With DFT-r2SCAN, we obtain for Al4Y3Zn2 (C2/m) an elastic constant (C44) of 74.0 GPa, an elastic constant (C55) of 43.8 GPa, an elastic constant (C66) of 72.7 GPa, an elastic constant (C15) of -17.1 GPa, an elastic constant (C25) of 7.2 GPa and an elastic constant (C35) of -23.7 GPa.
With DFT-r2SCAN, we obtain for CuGa4NiSc2 (Amm2) an elastic constant (C44) of 57.8 GPa, an elastic constant (C55) of 81.3 GPa and an elastic constant (C66) of 108 GPa.
With DFT-r2SCAN, we obtain for O7SbY3 (P-1) an elastic constant (C45) of 8.4 GPa, an elastic constant (C46) of -0.6 GPa and an elastic constant (C56) of 5.6 GPa.
With DFT-r2SCAN, we obtain for Gd4O12Zr3 (P-1) an elastic constant (C45) of 3.4 GPa, an elastic constant (C46) of 1.9 GPa and an elastic constant (C56) of 7.0 GPa.